Computed values

a free-standing HfO$_2$ slab (parent phase: tetragonal P42/nmc, orientation: (110), cation layers: 8) (indexed on a 3.6 × 3.6 × 5.2 Å cell, in-plane lattice relaxed, with areas as cut, bare) was studied in r²SCAN+rVV10 (remark: not checked against measurements), where its avg. cation Bader charge, cation layer no. 7 from higher-vacuum-level surface equals 2.66 e and its avg. cation Bader charge, cation layer no. 8 from higher-vacuum-level surface equals 2.58 e.